DFT results

| formula | system | functional | remark | result |
|---|---|---|---|---|
| surface reaction CH₃OH_ads → CH₂OH_ads + H_ads on Ru(10-15) with 8.9 × 10¹⁴ cm⁻² of preadsorbed CO | 1.35 nm² surface supercell | harmonic transition-state theory on rev-vdW-DF2 | this method missed its lab check on clean surfaces' barriers; the barrier may be too high, as the path starts above the reactants' lowest state; the layer rearranges into a higher form than its reference, and a lower one may exist; the search may have missed a lower arrangement of the layer | log10 of the forward rate coefficient in s⁻¹ at 200 °C 5.9; log10 of the forward rate coefficient in s⁻¹ at 300 °C 7.1; log10 of the forward rate coefficient in s⁻¹ at 400 °C 7.9; log10 of the site-normalized backward rate constant in s⁻¹ at unit coverages, 300 °C 7.5 |
| reaction Mo(CH2CHCH2)Cp(CO)2* → Mo(cyclo[CCHCHCHCH])(CH2CHCH2)(CO)2* + H* on Mo(321) precovered with 1.8 (Cp) per nm² | 1.67 nm² surface supercell | harmonic transition-state theory on RPBE//rev-vdW-DF2 | an adsorbate's ring lies on the surface, and has nearly left its metal; it may split as it lands; may be too fast, as any rise to the separated fragments isn't counted | log10 of the forward rate coefficient in s⁻¹ at 200 °C 3.4; log10 of the forward rate coefficient in s⁻¹ at 300 °C 5.2; log10 of the forward rate coefficient in s⁻¹ at 400 °C 6.4 |
| the reaction Ir(MeCp)(cod)* → Ir(cod)* + (MeCp)* on Ir(111) precovered with 1.2 (MeCp) per nm² | 1.61 nm² cell, cod: 1,5-cyclooctadiene | harmonic transition-state theory on rev-vdW-DF2 | this method missed its lab check on clean surfaces' barriers; the path may rise further; only an estimate, as no saddle converged; may be too fast, as any rise to the separated fragments isn't counted | log10 of the forward rate coefficient in s⁻¹ at 200 °C -0.3; log10 of the forward rate coefficient in s⁻¹ at 300 °C 1.9; log10 of the forward rate coefficient in s⁻¹ at 400 °C 3.5 |
| reaction Ru(C6H6)(chd)* → Ru(cyclo[CH2CHCHCHCHCH])(C6H6)* + H* on Al-terminated RuAl(100) precovered with 16.1 H per nm² | 1.61 nm² cell, chd: 1,3-cyclohexadiene | harmonic transition-state theory on r2SCAN+rVV10//rev-vdW-DF2 | the same calculation in rev-vdW-DF2 missed its lab check on clean surfaces' barriers; DFT didn't follow the whole path; may be too fast, as any rise to the separated fragments isn't counted | log10 of the forward rate coefficient in s⁻¹ at 200 °C -7.9; log10 of the forward rate coefficient in s⁻¹ at 300 °C -4.2; log10 of the forward rate coefficient in s⁻¹ at 400 °C -1.7 |
| reaction Ni(CH2CHCH2)(Cp)* → Ni(CH2CHCH2)* + (Cp)* on Al/Ni-terminated NiAl(110) precovered with 12.8 Al per nm² | 0.94 nm² surface supercell | harmonic transition-state theory on optB88-vdW//rev-vdW-DF2 | the same calculation in rev-vdW-DF2 missed its lab check on clean surfaces' barriers; the surface itself rearranges; the barrier may be far too high, as the path may not begin at the reactant's lowest pose; the saddle has no imaginary mode on a rigid slab; DFT didn't follow the whole path | log10 of the forward rate coefficient in s⁻¹ at 200 °C 0.2; log10 of the forward rate coefficient in s⁻¹ at 300 °C 2.2; log10 of the forward rate coefficient in s⁻¹ at 400 °C 3.7; log10 of the site-normalized backward rate constant in s⁻¹ at unit coverages, 300 °C -7.6 |